Simulation summary

compound & symmetry & method & valence-band spin splitting [meV] & k-linear spin-splitting coefficient of the valence band [eV Å] & spin splitting of the conduction band [meV] & CB spin-splitting coefficient α [eV Å] \\
\hline
CsScBr4 & C2/c & r²SCAN with spin–orbit coupling & 0.00 & 0.00 & 0.00 & 0.00 \\